First-principles data

[r²SCAN+rVV10] MoO2Cl2 on fluorinated monoclinic HfO2(-111) with 18.3 F/nm², coverage 0.76 per nm², intact (remark: the surface is metastable, as it has a lower form; a bond of the surface opens): d_min(Mo_ads-F_surf) = 2.34 Å, d_min(O_ads-Hf_surf) = 2.18 Å, largest change in d(Mo–O) from the free to the adsorbed molecule = 0.074 Å, largest change in d(Mo–Cl) from the free to the adsorbed molecule = -0.024 Å
[r²SCAN+rVV10] MoO2Cl2 on fluorinated monoclinic ZrO2(-111) with 18.0 F/nm², coverage 0.75 per nm², intact (remark: the surface is metastable, as it has a lower form; a bond of the surface opens): d_min(Mo_ads-F_surf) = 2.34 Å, d_min(O_ads-Zr_surf) = 2.22 Å, largest change in d(Mo–O) from the free to the adsorbed molecule = 0.071 Å, largest change in d(Mo–Cl) from the free to the adsorbed molecule = -0.023 Å